Computed values

Si(100)(2×1)-H (one H atop each dimer atom) with 3.4 I per nm² substituted for H, removal of one surface atom as SiI4(g), surface area of 1.18 nm² per cell by HSE06//r2SCAN+rVV10 (remark: not checked against measurements; an upper bound) -> E_rem, lowest value among the sites found, any ligands sourced from the surface 7.02 eV